Computed values

Formula & Symmetry & Case & Functional & Result \\
\hline
Na$_{3}$CoO$_{3}$ & I-43m & Zn incorporated on the Co sublattice, 1 in 4 & GGA-PBE & lattice parameter a 9.639 angstrom; average bond length at the dopant site (3 nearest neighbors) 1.921 angstrom; per-atom volume change ΔV/V$_{0}$ 0.980 % \\
NbWCN & Pmm2 & Bi incorporated on the W sublattice, 25% Bi & GGA-PBE & lattice parameter a 2.939 angstrom; b 3.027 angstrom; unit cell dimension c 5.165 angstrom; average bond length at the dopant site (6 nearest neighbors) 2.434 angstrom; per-atom volume change ΔV/V$_{0}$ 6.344 % \\